Calculated properties

## tetragonal Mn₃Ir (I4/mmm, no. 139), +1.2% biaxial strain in the (001) plane
GGA-PBEsol results
strain along the (001) plane normal: -1.158 %

## TiNi2Ga (P4/mmm), +1.6% biaxial strain in the (001) plane
r²SCAN results
strain along the (001) plane normal: -1.616 %

## tetragonal Ca₂AuCu₄As₃ (P4̄m2, no. 115), +1.2% biaxial strain in the (001) plane
r²SCAN results
strain along the (001) plane normal: -1.298 %

## tetragonal BaVMnP₂ (I4̄m2, no. 119), -2.25% biaxial strain in the (001) plane
GGA-PBEsol results
strain along the (001) plane normal: 2.240 %